First-principles data

Zn2Al7 (P-31m) was studied in optB88-vdW (remark: doubtful), where its N(E) within ~0.2 eV of EF equals 0.347 states/eV per atom.
WPtCu (P6̄m2, hexagonal) (at the lattice parameters of NbPtCu) was studied in SCAN+rVV10, where its N(E) within ~0.2 eV of EF equals 0.371 states/eV per atom and its mean carrier speed at the Fermi energy equals 6.202 10⁵ m/s.
TiCuAl₄ (P4/mmm, tetragonal) was studied in r²SCAN+SOC, where its N(E) within ~0.2 eV of EF equals 0.573 states/eV per atom.
Within HSE06, V₂Al₃ (C2/m, monoclinic) is found to have a N(E) within ~0.2 eV of EF of 0.223 states/eV per atom, a G_VRH of 99.75 GPa, a Hill-averaged Young's modulus of 242.1 GPa, a VRH Poisson's ratio of 0.214, a longitudinal wave velocity of the polycrystalline aggregate of 8.017 km s⁻¹ and a vt (polycrystal) of 4.838 km s⁻¹.